Simulation summary

GAM gives a zirconium dopant on a calcium site (Zr_Ca) (10-fold site) in Ca3SiO (Imma, #74) (1 out of 18) (remark: doubtful: the moment doesn't fit the electron count, so bands are partly filled on this k-mesh) a M_tot per cell of 0.543 μB and a highest spin magnetic moment among all atomic sites of 0.251 μB.
DFT-PBEsol predicts that a carbon dopant on a selenium site (C_Se) in chalcopyrite CuAlSe2 (12.5% C substitution) (remark: doubtful) has a M_tot per cell of 0.242 μB and a highest spin magnetic moment among all atomic sites of 0.045 μB.